{"formula": "Sn3C2Ge", "sg": "No. 156", "case": "(11-20) facet, 3.8 Å thin film", "xc": "PBE", "surface energy σ [J/m^2]": 0.59}
{"formula": "Mo (molybdenum)", "case": "(110) facet, 4.5 Å thin film", "experimental value": "Mo (Im-3m): mean surface energy 2.6 J/m²", "xc": "r2SCAN", "surface energy σ [J/m^2]": 2.93}
{"formula": "CoPd", "sg": "Pmmm", "case": "(110) surface, 4.2 Å film", "xc": "PET-OMat-S (machine-learned potential)", "surface energy σ [J/m^2]": 1.51}
{"formula": "TaHf2C3", "sg": "No. 71", "case": "(010) facet, 9.1 Å thin film", "xc": "PBEsol", "surface energy σ [J/m^2]": 1.88}
{"formula": "6H-zinc monosulfide", "case": "(10-10) facet, 7.7 Å thin film", "xc": "PBEsol", "surface energy σ [J/m^2]": 0.87}
{"formula": "CoRhV2Ge2", "sg": "No. 31", "case": "(100) facet, 3.7 Å thin film", "xc": "SevenNet-l3i5 (machine-learned potential)", "surface energy σ [J/m^2]": 1.58}
{"formula": "PtFeSi2", "sg": "No. 4", "case": "(001) facet, 4.7 Å thin film", "xc": "PET-OMat-S (machine-learned potential)", "surface energy σ [J/m^2]": 0.94}
{"formula": "Rh2YGe2", "sg": "No. 139", "case": "(100) facet, 6.1 Å thin film", "xc": "r2SCAN", "surface energy σ [J/m^2]": 1.77}